At the SevenNet-0 (machine-learned potential) level, a neutral Zn-on-Mg antisite (site 1 of 3) in Mg7Zn (space group P-6m2) (48-atom cell, Zn-rich) shows a formation energy E<sub>f</sub> of -0.05 eV.
According to HSE03, the (001) orthorhombic YPdAl surface (11.5-Å-thick slab) has an E<sub>vac</sub> − E<sub>F</sub> of 3.24 eV.
At the PBEsol level, Co8BC3 (space group C2/m) (remark: doubtful: it relaxed to a cell whose proportions differ from the given one's by over 8%) shows a density of states N(E) averaged over approximately E<sub>F</sub> ± 0.4 eV of 1.093 states/eV per atom, an electron spin polarization in an energy window around E<sub>F</sub> of -7.27 %, an isotropic shear modulus μ (Hill approximation) of 104.0 GPa, a VRH Young's modulus of 277.6 GPa, a highest zone-center phonon frequency of the computed cell of 782.3 cm-1 and a maximum local spin moment of 0.092 Bohr magnetons.
At the r²SCAN+rVV10 level, a V<sub>Te</sub><sup>×</sup> center (site 1 of 3) in ordered HfSe<sub>1.4</sub>Te<sub>0.6</sub> (space group No. 8) (vs. pure elements, 30 atoms/cell) shows a formation energy E<sub>f</sub> of 3.33 eV.